Calculated properties

Task: estimate the DFT (LDA) result for Cd2Bi2Te5 (space group P-3m1, No. 164) (+1.5% strain along [1-100], no Poisson relaxation) (remark: doubtful).
Answer: D(E) averaged from about 0.2 eV below to about 0.2 eV above EF 0.070 states/eV per atom